| crystal | symmetry | case | theory | remark | result |
|---|---|---|---|---|---|
| monoclinic InGaAlSbAs2 | #6 | - | PET-OMat-S+D3(BJ) (machine-learned potential) | - | v_L (polycrystal) 4.378 km/s; polycrystalline transverse sound velocity 2.419 km/s; Debye temperature from elastic wave velocities 268.5 K |
| MgZn3S3Se | R3m | In substituting for Zn (next to 4 S), 1 in 12 | MS2 | doubtful: the moment doesn't fit the electron count, so bands are partly filled on this k-mesh | total spin moment m_s of the cell 0.712 μ_B; largest single-site spin moment (m_max) 0.211 μ_B |
| tin carbide SnC | - | two-dimensional crystal | DFT-HSE06 | - | computed VBM–CBM gap 2.00 eV |
| Si | - | - | DFT (LDA) | - | maximum zone-centre phonon frequency ω_max of the modelled cell 513.0 cm-1 |
| SrCa6Pb | P4/mmm | neutral Pb vacancy, 32-atom cell | DFT-PBEsol | - | density of electronic states g(E) within roughly 0.4 eV on either side of the Fermi level 0.979 states/eV per atom |
| tetragonal barium strontium bismuth chloride BaSrBiCl(1 1 0) | #123 | 6.6 Å thick | DFT-PBEsol | - | E_vac − E_CBM 2.72 eV |
| orthorhombic tungsten ruthenium oxide WRuO4(1 0 0) | #65 | 10.2 Å thick | DFT-PBE | - | specific surface energy 1.46 J m⁻² |
| rhombohedral platinum cobalt silicide PtCoSi4(11-20) | #166 | 7.7 Å thick | rev-vdW-DF2 | doubtful: it includes the strain energy of another functional's geometry | specific surface energy 1.54 J m⁻² |
| orthorhombic Bi2Se3(1 0 0) | #62 | 5.8 Å thick | HSE06@PBE | - | IP 5.87 eV |
| tetragonal Cu3PTe4 | #121 | mercury on the copper site (HgCu) (site 1 of 2), substitution level 1/12 | SevenNet-0 (machine-learned potential) | doubtful: it relaxed to a cell whose proportions differ from the given one's by over 8% | ΔE_sub 0.07 eV |
| trigonal YPdAl intermetallic | #157 | zinc on the palladium site (ZnPd) (9-fold site), substitution level 1/9 | DFT-PBEsol | - | density of electronic states g(E) within roughly 0.4 eV on either side of the Fermi level 0.664 states/eV per atom |
| Li3Al2 intermetallic | - | thin film exposing the (10-11) face, ~11 Å thick ({411} of the parent cubic lattice), outermost Li replaced by Cd | revPBE | - | density of electronic states g(E) within roughly 0.2 eV on either side of the Fermi level 0.239 states/eV per atom |